transition-state theory on optB88-vdW//r2SCAN+rVV10 gives the reaction [C2H2N3]* + Mo(CO)6 → [C2H2N3]Mo(CO)5* + CO at a full inhibitor layer of 1,2,4-triazole (bound by triazole → C2H2N3* + ½ H2; 5.6 per nm²) on clean (100) surface of TiN (1.78 nm² cell, gas at 10 Pa) (remark: not checked against measurements; from a constrained structure, not a true saddle; with estimated vibrations) an Arrhenius activation energy of the reaction from the adsorbed state at 250 °C of 1.10 eV, a log10 of the rate constant from the adsorbed state in s⁻¹ at 250 °C of 0.0, a decadic logarithm of the reverse reaction rate constant, k in s⁻¹, at 250 °C of 4.8 and a log10 of the reactive sticking coefficient at 250 °C of -10.3.
transition-state theory on optB88-vdW//r2SCAN+rVV10 predicts that the reaction [C4H9S]* + HfCpCl3 → Cl* + [C4H9S]Hf(C5H5)Cl2 (HfCpCl3 = trichloro(cyclopentadienyl)hafnium) at a full inhibitor layer of butanethiol (bound by BuSH → C4H9S* + ½ H2; 6.1 per nm²) on bare W(110) (1.48 nm² cell, gas at 10 Pa) (remark: not checked against measurements; an inhibitor lifts off the surface, over an unknown barrier; from a constrained structure, not a true saddle; includes a rearrangement of the surface; the top may be a constrained point on the way into the layer; with estimated vibrations) has an Arrhenius activation energy of the reaction from the adsorbed state at 250 °C of 2.64 eV, a log10 of the rate constant from the adsorbed state in s⁻¹ at 250 °C of -13.2 and a log10 of the reactive sticking coefficient at 250 °C of -27.8.
transition-state theory on HSE06-D3(BJ)//r2SCAN+rVV10 gives bis(1-dimethylamino-2-propoxo)copper adsorbed on amorphous SiO2 with 4.1 OH per nm² (1.45 nm² cell, gas at 10 Pa) (remark: not checked against measurements; one patch of a glass that a learned potential made; the slab has a lower form) a log₁₀ of the equilibrium fractional surface coverage of the undissociated molecule at 250 °C, reactions excluded of 0.0.
transition-state theory on r2SCAN+rVV10 gives the reaction Cu-[C4H11Si]* + HfCl4 → Cu-HfCl3* + [C4H11Si]Cl at a full inhibitor layer of butylsilane (bound by SiH3(nBu) → SiC4H11* + ½ H2; 6.1 per nm²), less one molecule per cell, on bare Cu(111) (1.48 nm² cell, gas at 10 Pa) (remark: not checked against measurements; from a constrained structure, not a true saddle; with estimated vibrations) an Arrhenius activation energy of the reaction from the adsorbed state at 250 °C of 2.34 eV, a log10 of the first-order pre-exponential factor for reaction of the adsorbed species in s⁻¹ at 250 °C of 12.7, a log10 of the rate constant from the adsorbed state in s⁻¹ at 250 °C of -9.8, a decadic logarithm of the reverse reaction rate constant, k in s⁻¹, at 250 °C of 10.1 and a log10 of the reactive sticking coefficient at 250 °C of -22.8.
transition-state theory on rev-vdW-DF2//r2SCAN+rVV10 gives the reaction [C3H3N2]H* + HfCl4 → [C3H3N2]HfCl3* + HCl at a full inhibitor layer of imidazole (bound by imidazole + OH* → C3H3N2* + H2O; 3.3 per nm²) on a-HfO₂ slab with 6.7 surface OH per nm² (1.19 nm² cell, gas at 10 Pa) (remark: not checked against measurements; an unconfirmed saddle; one patch of a glass that a learned potential made; with estimated vibrations) a log10 of the rate constant from the adsorbed state in s⁻¹ at 250 °C of -6.1.
optB88-vdW//r2SCAN+rVV10 gives the reaction Ta(NtBu)(NMe2)3 → Ta(NtBu)(NMe2)2* + NMe2* (Ta(NtBu)(NMe2)3 = (tert-butylimido)tris(dimethylamido)tantalum) at a full inhibitor layer of butanethiol (bound by BuSH → C4H9S* + ½ H2; 5.9 per nm²) on Mo(110) (clean surface) (1.54 nm² cell) (remark: not checked against measurements; from a constrained structure, not a true saddle) a ΔE‡ relative to the separated reactants of 7.50 eV, an activation barrier from the adsorbed state of 8.35 eV and an increase in TS energy caused by the inhibitor, relative to the uninhibited surface, each at its best site of 10.94 eV.
r2SCAN+rVV10 predicts that a full inhibitor layer of chlorotrimethylsilane (bound by SiMe3Cl → SiC3H8Cl* + ½ H2) on Ru(0001) (clean surface) (1.57 nm² cell, 2.5 molecules per nm²) (remark: a molecule has in effect broken) has a work function (WF) of 3.57 eV.
r2SCAN+rVV10 gives the reaction Ru(acac)2(CO)2 → Ru(acac)(CO)2* + acac* (Ru(acac)2(CO)2 = bis(acetylacetonato)dicarbonylruthenium) on bare Co(0001) (1.47 nm² cell) (remark: this method missed its lab check on barriers; a higher saddle may lie on the way; crowded by its periodic images; the adsorbed molecule has a nearly broken bond) an activation barrier from the adsorbed state of 1.02 eV.